Calculated properties

layered hexagonal (held flat) Al0.75Sc0.25N with B on 8.33% of the cation sites (clamped to the wurtzite phase's (0001) plane at +3% biaxial strain, one quasi-random Al32Sc12B4N48 cell) was studied in r2SCAN+rVV10 (remark: not checked against measurements), where its a-axis lattice parameter equals 3.302 Å and its c-axis lattice constant equals 4.404 Å.
Within GGA-PBEsol, polar orthorhombic (Pca21) Hf0.5Zr0.5O2 with Mg on 6.25% of the cation sites and compensating vacancies on 3.12% of the O sites ((001) film at +2% biaxial strain, one quasi-random Hf15Zr15Mg2O62 cell) (remark: not checked against measurements) is found to have an a-axis lattice parameter of 5.318 Å, a lattice parameter b of 5.141 Å and a c-axis lattice constant of 5.012 Å.